{"compound": "InMe3 adsorbed on hydroxylated α-Al2O3(0001), with 15.3 bridging OH per nm²", "system": "0.73 intact molecules per nm²", "method": "r2SCAN+rVV10", "shortest In_ads–O_surf bond distance [Å]": 2.33, "largest-magnitude change in In-C bond length on adsorption (signed) [Å]": 0.032}